Computed values

r2SCAN on r2SCAN+rVV10 geometries run on H-terminated Si(100)-(2×1) (one H per dimer atom), surface Si atom (bonded to H and 2 Si; level with the adsorbate-free surface's top heavy atom) beside intact adsorbed OH, θ = 0.85 nm⁻² (remark: a bond of the surface opens) finished: Si Bader charge (ground state) = 0.56 e, Si Bader charge (core-hole state, incl. hole charge) = -0.53 e, Si atomic spin moment (ground state) = 0.26 μB, local spin moment of Si in the presence of the core hole = 0.16 μB
ωB97M-V/SMD//B3LYP-D4 run on the aqueous cleavage of the Si-O bond of Si(OH)3-OC(O)CH3 (a cluster model of deposited SiO2) by H3PO4, 3 further explicit waters, etchant at 1 mol/L, associative path (remark: this method missed its lab check; in ωB97M-V/SMD it lies below a neighboring minimum, so is no barrier from that side) finished: free energy at 25 °C of the transition state TS2 for Si–O cleavage with 2-fold H transfer relative to the reactants at infinite separation = 27.6 kJ/mol
r2SCAN+rVV10 run on am-Al2O3 with 7.2 F per nm² of surface, ligand transfer F* + B(CH3)3 → CH3* + BF(CH3)2, which hands CH3 to a top Al atom (originally bonded to 2 O and 2 F), surface unit cell of 1.11 nm² (remark: one patch of a glass that a learned potential made; the surface is metastable, as it has a lower form) finished: new carbon–aluminum bond length in the product = 1.92 angstrom
r²SCAN run on Ta_Si substitution at the CSL Σ5 (310)[001] symmetric tilt boundary in CaF2-structured NiSi2, solute concentration at the boundary of 1 atom/0.92 nm² (remark: not checked against measurements; the solute relaxes over 1 Å off that site) finished: segregation energy from its most stable form, off the lattice sites beside an empty Si site, in bulk NiSi2 (negative if bound) (most stable site) = -1.14 eV
r2SCAN on HSE06 geometries run on alpha-quartz SiO2 (space group P3221), F on O's site next to Hf on Si's site, charge 0, spin 1/2, about C1 symmetry, nucleus: O with 1 Si at 1.60 Å and 1 Hf at 1.92 Å, 3.55 Å from the atom with the most spin (remark: this charge is never the stable one; in a test radical the isotropic part was over 25% off the all-electron value) finished: isotropic part of the ¹⁷O hyperfine tensor = -11.8 MHz, uniaxial hyperfine constant b of the oxygen-17 nucleus (A∥ = a + 2b) = -1.70 MHz
r2SCAN + harmonic transition-state theory run on a Ge dangling bond (backed by two Ge and one Si) near the interface of SiO2 on relaxed Si0.25Ge0.75(001), 0.5 Å into the Si0.25Ge0.75 from interface 2, total charge 0, reaction: Ge-H + H2O → Ge-OH + H2 (remark: one path at one site in one model; only H's modes are counted; no tunnelling; not checked against measurements) finished: H/D KIE for the forward step at 125 °C = 5.3, H/D KIE for the forward step at 400 °C = 2.9
optB88-vdW//rev-vdW-DF2 run on the reaction H2* + Cl* → HCl* + H* on Ru/Si-terminated CsCl-type RuSi(110) precovered with 8.2 Cl per nm², 0.97 nm² cell (remark: the same calculation in rev-vdW-DF2 missed its lab check on clean surfaces' barriers; the surface itself rearranges; the layer rearranges into a lower form than its reference; the layer has a lower arrangement that the search missed; the layer rearranges into a higher form than its reference, and a lower one may exist; the search may have missed a lower arrangement of the layer) finished: activation barrier for the back reaction starting from separately adsorbed products = 0.87 eV
RPBE//rev-vdW-DF2 run on elementary step SiH2I2* → SiH2I* + I* over Co/Si-terminated CoSi(100) with 20.5 Co adatoms per nm², 1.17 nm² surface supercell (remark: an adsorbed state may be short-lived; it may split as it lands; further bonds break past the saddle) finished: activation energy from the adsorbed reactant = 0.19 eV